{"formula": "tetragonal K₂BaGeO₄", "sg": "I4̄, No. 82", "case": "pressurized to 6 GPa", "xc": "WC", "m_e* [m0]": 0.41}
{"formula": "rhombohedral NaLiTa₂O₆", "sg": "R3, No. 146", "case": "under biaxial strain of -3% in the (101̄0) plane", "xc": "AM05", "remark": "doubtful", "m_e* [m0]": 0.70}
{"formula": "tetragonal Ca₂ScVO₆", "sg": "I4/m, No. 87", "case": "under biaxial strain of -1% in the (001) plane", "xc": "PBE", "m_e* [m0]": 1.02}
{"formula": "orthorhombic PHF₂", "sg": "P2₁2₁2₁, No. 19", "case": "under biaxial strain of +1% in the (001) plane", "xc": "rev-vdW-DF2", "remark": "doubtful", "m_e* [m0]": 1.02}
{"formula": "Na2Be3S4", "sg": "P-6m2", "xc": "rSCAN", "m_e* [m0]": 0.54}
{"formula": "monoclinic Ga₄Al₄P₃As₅", "sg": "Pm, No. 6", "case": "-0.8% uniaxial strain parallel to [010]", "xc": "PBEsol", "m_e* [m0]": 0.15}
{"formula": "cubic ZrO₂", "sg": "Fm3̄m, No. 225", "xc": "PBEsol", "m_e* [m0]": 0.76}
{"formula": "wurtzite-derived ZnSiN₂", "case": "+3% uniaxial strain parallel to [010]", "xc": "mBJ", "m_e* [m0]": 0.35}